Simulation summary

| Crystal | Symmetry | Functional | Calculated band gap Eg [eV] |
|---|---|---|---|
| rhombohedral Zn4PbSeTe4 | R3m, no. 160 | PBEsol | 0.3 |